First-principles data

Crystal	Space group	Functional	Remark	Result
RbSn4S8	C2/m	r2SCAN+rVV10	-	centre of gravity of the occupied S 3p states with respect to the Fermi energy -3.86 eV
KIrP	P4/nmm	r2SCAN+rVV10	-	visible light transmittance of a 10 nm film 60 %; hyperbolic bandwidth 0.37 eV; avg. Im ε_inter for λ from 800 to 2500 nm 9.2
C16H14N2O10	P-1	r2SCAN+rVV10	-	minimum H–O interatomic distance 0.97 Å; minimum C–H interatomic distance 1.08 Å; minimum C–O interatomic distance 1.23 Å; shortest N–N distance 1.26 Å; shortest C–C distance 1.38 Å
SrPb2SnBr8	P2/m	r2SCAN+rVV10	-	minimum Sn–Br interatomic distance 2.96 Å; minimum Pb–Br interatomic distance 3.02 Å; minimum Sr–Br interatomic distance 3.04 Å
Ba2Pd3In6	P-62m	DFT (r2SCAN)	-	Ba 5d contribution to N(EF) in states per eV per Ba atom 0.42; Pd 4d contribution to N(EF) in states per eV per Pd atom 0.17; In 5s contribution to N(EF) in states per eV per In atom 0.052; In 5p contribution to N(EF) in states per eV per In atom 0.48
C3H5N3O4S	P-1	r2SCAN+rVV10 shifted to the HSE06 gap	-	RI (long-wavelength limit) 1.67; high-frequency dielectric constant 2.80; n(589 nm) 1.70; optical anisotropy Δn in the long-wavelength limit 0.319; optical birefringence at 589 nm 0.341; Abbe value 45
La4Pt7	C222	DFT (r2SCAN)	-	reflectance at a wavelength of 450 nm 44 %; reflectance at a wavelength of 550 nm 43 %; reflectance at a wavelength of 633 nm 41 %; reflectance at a wavelength of 650 nm 41 %
La2MnInSe5	Cmc21	r2SCAN+rVV10	-	centre of gravity of the occupied In 5s states with respect to the Fermi energy -5.18 eV; In 5p PDOS per atom integrated over occupied states 1.6; Se 4p PDOS per atom integrated over occupied states 4.6; centre of gravity of the occupied Se 4p states with respect to the Fermi energy -3.19 eV
TlPu3Br8	R-3m	r2SCAN+U	-	Tl 6s contribution to N(EF) in states per eV per Tl atom 0.00; Tl 6p contribution to N(EF) in states per eV per Tl atom 0.003; Pu 6d contribution to N(EF) in states per eV per Pu atom 0.082; Pu 5f contribution to N(EF) in states per eV per Pu atom 2.22; Br 4p contribution to N(EF) in states per eV per Br atom 0.023
CaAu4ZnIn2	R-3m	DFT (r2SCAN)	-	CIELAB lightness L* 87; CIELAB a* 0.00; CIE b* -3; colour coordinate C* (CIELAB) 3
MnGeO	Cm	DFT (r2SCAN)	-	maximum ρλ over the transport axes 245 ×10⁻¹⁶ Ω m²
Sr2Pd3GaSi4	P-4m2	DFT (r2SCAN)	metallic, and in good metals electrons carry most of the heat	bulk modulus divided by modulus of rigidity 2.29; vl 5.07 km/s; vt 2.66 km/s; average speed of sound 2.98 km/s; θD 334 K; κph,min 0.82 W/mK
Ba3S2	R-3m	r2SCAN+rVV10	metallic, and in good metals electrons carry most of the heat	bulk modulus divided by modulus of rigidity 4.58; vl 2.88 km/s; vt 1.19 km/s; average speed of sound 1.34 km/s; θD 117 K; κph,min 0.25 W/mK
CeMn2UO8	I-4	r2SCAN+U	-	n-type DOS effective mass 6.5 m₀; NC (300 K) 4.2e+20 per cm³; separation between the lowest conduction band and the next one of the same spin 0.25 eV; absolute energy difference between the majority- and minority-spin conduction band edges 0.82 eV; effective mass of holes 2.5 m₀; hole DOS effective mass 3.1 m₀
C10H14Br2Ru	P-1	r2SCAN+rVV10 shifted to the HSE06 gap	-	refractive index at 589 nm at 54° to the c axis 1.86; index of refraction at 589 nm along a principal axis tilted 43° from b 1.90; refractive index for 589 nm light polarised at an angle of 42° to the a-axis 1.98
Sb2SeS2	Pnma	r2SCAN+rVV10	-	band gap pressure coefficient -294 meV/GPa; theoretical bandgap volume deformation potential αV 5.85 eV; theoretical V(∂Eg^dir/∂V) 4.19 eV; B 19.9 GPa
Sc11Pd4Ag9	Cmmm	DFT (r2SCAN)	-	maximum ρλ over the transport axes 18.6 ×10⁻¹⁶ Ω m²
YHfF7	P2_1	DFT (r2SCAN)	-	electron effective mass m* 2.20 m₀
TiNbCuAu	P4mm	DFT (r2SCAN)	-	modulus of rigidity 52.9 GPa; E 144 GPa; Poisson ratio 0.36; theoretical density 10.5 g/cm3; B 172 GPa; AU 3.2
C13H14Br2Ti	C2/c	r2SCAN + SOC	-	spin-splitting energy ΔE (VB) 0.00 meV; coefficient α of the SOC-induced valence-band spin splitting 0.00 eV Å; SOC-induced conduction-band spin splitting 0.00 meV; conduction band spin splitting parameter αc 0.00 eV Å
KSrF4	I4_1/amd	DFT (r2SCAN)	-	hyperbolic bandwidth 2.45 eV; avg. Im ε_inter for λ from 800 to 2500 nm 0.32
Ti3ZnN	Cmcm	DFT (r2SCAN)	-	σ_abs/V for a small spherical nanoparticle in water at λ = 400–700 nm 16 μm²/μm³; σ_abs/V for a small spherical nanoparticle in water at λ = 700–1350 nm 4.7 μm²/μm³
Al16Si2B6O37	C2/m	r2SCAN shifted to the HSE06 gap	-	lowest photon energy with direct absorption coefficient α_dir ≥ 1 μm⁻¹ 7.65 eV; theoretical energy difference ΔE (absorption onset minus band gap) 1.35 eV; lowest photon energy with direct absorption coefficient α_dir ≥ 10 μm⁻¹ 8.88 eV; direct absorption coefficient at 589 nm 0.00 per μm; ideal solar cell efficiency for a 0.5 μm thick absorber with direct absorption only 0.0 %
Ba3In2O5Se	P4/mmm	DFT (r2SCAN)	-	electron effective mass m* 0.23 m₀
Hf4N3	C2/m	DFT (r2SCAN)	-	average Bader volume of Hf 14.5 Å3; average Bader volume of N 11.6 Å3
SrNb2O6	C2/m	r2SCAN + SOC	-	spin-splitting energy ΔE (VB) 0.00 meV; coefficient α of the SOC-induced valence-band spin splitting 0.00 eV Å; SOC-induced conduction-band spin splitting 0.00 meV; conduction band spin splitting parameter αc 0.00 eV Å
InIrO4	P2_1/c	DFT (r2SCAN)	-	bulk modulus B 205 GPa
GeF3	Fm-3m	r2SCAN shifted to the HSE06 gap	-	lowest photon energy with direct absorption coefficient α_dir ≥ 10 μm⁻¹ 5.82 eV; direct absorption coefficient at 589 nm 0.00 per μm; ideal solar cell efficiency for a 0.5 μm thick absorber with direct absorption only 0.0 %
ordered Ti2Ga0.5Al0.5	C2/m	DFT (r2SCAN)	metallic, and in good metals electrons carry most of the heat	bulk modulus divided by modulus of rigidity 1.82; vl 6.60 km/s; vt 3.72 km/s; average speed of sound 4.13 km/s; θD 486 K; κph,min 1.2 W/mK
NaBaScCl6	P-31c	r2SCAN+rVV10	-	abs(CQ) for Ba 1.11 MHz; highest Ba NQR frequency 0.555 MHz; EFG Vzz (Sc) -0.21 ×10²¹ V/m²; asymmetry parameter of the electric field gradient at Sc 0.00; abs(CQ) for Sc 1.11 MHz; highest Sc NQR frequency 0.237 MHz
Cs2US4	I4/mmm	r2SCAN+rVV10	-	n-type DOS effective mass 5.9 m₀; NC (300 K) 3.6e+20 per cm³; E_CB2 − E_CB1 0.00 eV; effective mass of holes 1.5 m₀; hole DOS effective mass 2.7 m₀; valence band effective density of states Nv at 300 K 1.1e+20 per cm³
Ba2Ga3Sn	Fmmm	DFT (r2SCAN)	metallic, and in good metals electrons carry most of the heat	bulk modulus divided by modulus of rigidity 1.24; vl 3.98 km/s; vt 2.49 km/s; average speed of sound 2.74 km/s; θD 261 K; κph,min 0.51 W/mK